Computed values

Si(100)-p(2×2) (clean, buckled dimers), surface Si atom (bonded to 4 Si; 1.5 Å below the surface's top heavy atom; one of 8 alike) / PBEsol ΔSCF on r2SCAN+rVV10 geometries / Si 2p3/2 photoelectron peak position on a vacuum-referenced binding-energy scale calibrated with one experimental line 104.37 eV / XPS chemical shift of Si 2p3/2 from the substrate component 0.03 eV
pristine RuAl(110), Si atom (in SiH; bonded to H, and to 2 Ru of the surface) of reacted SiH3Cl (split into SiH (on Ru), 2 × H (on Ru) and Cl (on Al and Ru)), surface coverage 1.00 nm⁻² / PBEsol ΔSCF on r2SCAN+rVV10 geometries (remark: its lab check passed, but had no case like this; other products may be lower) / Si 2p3/2 binding energy (referenced to the Fermi level, calibrated to one measured line) 99.34 eV
amorphous SiO2 surface at a coverage of 4.1 OH per nm², Si atom (in C2H6Si; bonded to 2 C, and to 2 O of the surface) of the adsorbed product of the step O-H* + O-SiMe2(NMe2)* → (O)2SiMe2* + HNMe2 (earlier: SiMe2(NMe2)2 binds at O-H and loses NMe2 as HNMe2), surface coverage 0.69 nm⁻² / HSE06 ΔSCF on r2SCAN+rVV10 geometries (remark: its lab check passed, but had no case like this; one small patch, and a learned potential made the glass; the surface is metastable, as it has a lower form; the product may have lower forms) / Si 2p3/2 core-electron binding energy (CEBE) from the adsorbate-free substrate's vacuum level on a scale anchored to one measured line 107.70 eV / XPS chemical shift of Si 2p3/2 from the substrate component -1.21 eV
adsorbate-free W(110), Si atom (in C3H7Si; bonded to C, and to 4 W of the surface) of reacted Si(nPr)Cl3 (split into C3H7Si (on W) and 3 × Cl (on W)), surface coverage 0.88 nm⁻² / RPBE ΔSCF on r2SCAN+rVV10 geometries (remark: its lab check passed, but had no case like this; other products may be lower) / Si 2p3/2 binding energy (referenced to the Fermi level, calibrated to one measured line) 98.76 eV
pristine β-Si3N4(0001), Si atom (bonded to 4 H) of intact adsorbed SiH4, surface coverage 0.67 nm⁻² / r2SCAN ΔSCF on r2SCAN+rVV10 geometries (remark: its lab check passed, but had no case like this; the surface is metastable, as it has a lower form; at best metastable, as a reacted form is lower) / Si 2p3/2 core-electron binding energy (CEBE) from the adsorbate-free substrate's vacuum level on a scale anchored to one measured line 106.73 eV / XPS chemical shift of Si 2p3/2 from the substrate component -0.08 eV / initial-state contribution to the substrate-referenced silicon 2p3/2 binding-energy shift -0.10 eV / final-state contribution to the Si 2p3/2 core-level shift relative to the substrate peak 0.02 eV
NiSi(010) (clean surface, Pnma indexing, b = shortest axis), surface Si atom (bonded to 4 Ni and Si, and to Cl of the adsorbate; 0.1 Å above the adsorbate-free surface's top heavy atom) beside reacted BCl3 (split into BCl2 (on Ni and Si) and Cl (on Si)), surface coverage 0.89 nm⁻² / r2SCAN ΔSCF on r2SCAN+rVV10 geometries (remark: its lab check passed, but had no case like this; the thin slab distorts; the surface is metastable, as it has a lower form; other products may be lower) / Si 2p3/2 binding energy (referenced to the Fermi level, calibrated to one measured line) 99.78 eV / XPS chemical shift of Si 2p3/2 from the substrate component 0.21 eV / initial-state contribution to the substrate-referenced silicon 2p3/2 binding-energy shift 0.14 eV / final-state contribution to the Si 2p3/2 core-level shift relative to the substrate peak 0.07 eV
hydroxylated α-Al2O3(0001) surface with 15.3 bridging OH groups per nm², Si atom (in C6H15O3Si; bonded to 3 O, and to O of the surface) of the adsorbed product of the step O-H* + Si(OEt)4 → O-Si(OEt)3* + EtOH, surface coverage 0.73 nm⁻² / PBEsol ΔSCF on r2SCAN+rVV10 geometries (remark: its lab check passed, but had no case like this; the product may have lower forms) / Si 2p3/2 core-electron binding energy (CEBE) from the adsorbate-free substrate's vacuum level on a scale anchored to one measured line 106.64 eV
clean Si-Co-Si trilayer-terminated CoSi2(111), surface Si atom (bonded to 3 Co and 3 Si, and to Cl of the adsorbate; level with the adsorbate-free surface's top heavy atom) beside reacted SiH2Cl2 (split into ClH2Si (on Co and Si) and Cl (on Co and Si)), surface coverage 0.91 nm⁻² / r2SCAN ΔSCF on r2SCAN+rVV10 geometries (remark: its lab check passed, but had no case like this; other products may be lower) / Si 2p3/2 binding energy (referenced to the Fermi level, calibrated to one measured line) 99.62 eV / XPS chemical shift of Si 2p3/2 from the substrate component 0.23 eV / initial-state contribution to the substrate-referenced silicon 2p3/2 binding-energy shift 0.31 eV / final-state contribution to the Si 2p3/2 core-level shift relative to the substrate peak -0.08 eV
Ru(0001) surface with a 1/4 ML p(2×2) oxygen adlayer in hcp hollow sites, Si atom (bonded to 3 Cl and Si) of intact adsorbed Si2Cl6, surface coverage 0.99 nm⁻² / r2SCAN ΔSCF on r2SCAN+rVV10 geometries (remark: its lab check passed, but had no case like this; at best metastable, as a reacted form is lower) / Si 2p3/2 binding energy (referenced to the Fermi level, calibrated to one measured line) 101.62 eV
HfO2(-111) (monoclinic, clean surface), Si atom (in C3H10NSi; bonded to N and 3 C) of reacted SiMe3(NHSiMe3) (split into C3H9Si (on O) and C3H10NSi (on Hf)), surface coverage 0.76 nm⁻² / PBEsol ΔSCF on r2SCAN+rVV10 geometries (remark: its lab check passed, but had no case like this; other products may be lower) / Si 2p3/2 core-electron binding energy (CEBE) from the adsorbate-free substrate's vacuum level on a scale anchored to one measured line 105.15 eV
adsorbate-free Ir(111), Si atom (in SiH; bonded to H, and to 3 Ir of the surface) of reacted SiH2I2 (split into SiH (on Ir), H (on Ir) and 2 × I (on Ir)), surface coverage 0.98 nm⁻² / PBEsol ΔSCF on r2SCAN+rVV10 geometries (remark: its lab check passed, but had no case like this; other products may be lower) / Si 2p3/2 binding energy (referenced to the Fermi level, calibrated to one measured line) 99.70 eV
clean C54-TiSi2(001) slab, surface Si atom (bonded to 4 Ti, and to Ta of the adsorbate; 0.1 Å above the adsorbate-free surface's top heavy atom) beside reacted Ta(NMe2)5 (split into C8H24N4Ta (on Si and Ti) and C2H6N (on Ti)), surface coverage 0.64 nm⁻² / PBEsol ΔSCF on r2SCAN+rVV10 geometries (remark: its lab check passed, but had no case like this; the thin slab distorts; the surface is metastable, as it has a lower form; other products may be lower) / Si 2p3/2 binding energy (referenced to the Fermi level, calibrated to one measured line) 99.26 eV / XPS chemical shift of Si 2p3/2 from the substrate component 0.10 eV
adsorbate-free Cu(111), Si atom (bonded to 3 H, and to 2 Cu of the surface; one of 2 alike) of intact adsorbed Si3H8, surface coverage 1.14 nm⁻² / RPBE ΔSCF on r2SCAN+rVV10 geometries (remark: its lab check passed, but had no case like this; partly dissociated, with a bond stretched by over 18%) / Si 2p3/2 binding energy (referenced to the Fermi level, calibrated to one measured line) 99.84 eV